Within DFT (r2SCAN), Be₂SnSiAs₄ [I4̄, No. 82] ((110) biaxial strain, ε = -1.6%) is found to have a softest optical mode frequency at q = 0 (negative if unstable) of 98.71 cm^-1.
Ag2ZnGa2 [P-3m1] was studied in MACE-MPA-0 (machine-learned potential), where its bulk modulus K equals 63 GPa.
Within DFT (PBEsol), Hf₃PtCu₂ [P4/mmm, No. 123] is found to have an elastic constant C33 of 186.8 GPa, an elastic constant C44 of 54.48 GPa, a Drude ħω_p (rms average over x, y and z) of 3.721 eV, a Drude ħω_p (ab-plane component) of 3.941 eV, a Drude ħω_p (c-axis component) of 3.236 eV and a (ρλ)_avg over directions of 12.03 10⁻¹⁶ Ω m².
Cd4ZnSeTe4 [I-4m2] (-2.25% biaxial strain in the (001) plane) was studied in hybrid DFT (HSE06), where its softest optical mode frequency at q = 0 (negative if unstable) equals 30.18 cm^-1.